Simulation summary

Q: What does r²SCAN give for the (001) surface of Ni8In3GaN2 (P21/m)?
A: The adsorption energy of whole CO2 in r2SCAN is -0.15 eV.

Q: What does r²SCAN give for the Pd5B (010) surface (P21/c)?
A: The adsorption energy of whole CO2 in r2SCAN is -0.21 eV.

Q: What does r²SCAN give for the Rh3In5GaTe (100) surface (Fmm2)?
A: The adsorption energy of whole CO2 in r2SCAN is -0.16 eV.

Task: estimate the r²SCAN result for the In3BiTe (10-1) surface (P21/m).
Answer: adsorption energy of whole CO2 in r2SCAN -0.10 eV

Task: estimate the r²SCAN result for the (010) surface of Pd16B3 (C2/c).
Answer: adsorption energy of whole CO2 in r2SCAN -0.26 eV

Task: estimate the r²SCAN result for the Rh3In5AlTe (100) surface (Fmm2).
Answer: adsorption energy of whole CO2 in r2SCAN -0.93 eV

Q: What does r²SCAN give for the SrHg2In (010) surface (Cmcm)?
A: The adsorption energy of whole CO2 in r2SCAN is -0.56 eV.

Task: estimate the r²SCAN result for the Mg2Cr8Ir4Pd9Ag (001) surface (Pm).
Answer: adsorption energy of whole CO2 in r2SCAN -0.77 eV

Task: estimate the r²SCAN result for the Na2PtCuSn2 (10-1) surface (P21/m).
Answer: adsorption energy of whole CO2 in r2SCAN -0.64 eV

Q: What does r²SCAN give for the K4Bi2S (20-1) surface (C2/m)?
A: The adsorption energy of whole CO2 in r2SCAN is -1.36 eV.

Q: What does r²SCAN give for the MgCr2Pt9 (113) surface (P4/mmm)?
A: The adsorption energy of whole CO2 in r2SCAN is -0.77 eV.